Q: What does HSE give for PtAu₃ (space group C2/m)?
A: The lowest Γ-point phonon frequency excluding acoustic modes (imaginary reported as negative) is 62.66 cm^-1.

Q: What does PET-OMat-S (machine-learned potential) give for In₆GaP₄As₃ (space group R3m)?
A: The lowest Γ-point phonon frequency excluding acoustic modes (imaginary reported as negative) is 27.00 cm^-1.